First-principles data

Si₄O₅N₂ layer on Si(001), Si dangling bond (backed by three Si, a model of the Pb1 centre) with Al in place of the Si near the interface, distance from interface 2 into the Si: 1.1 Å | HSE06 (remark: one site in one model; a hybrid's energy for a metal is a doubtful reference; not checked against measurements) | passivation reaction energy (negative if exothermic) exchanging atoms with fcc Al and Si (Fermi level at mid-gap of Si): -0.14 eV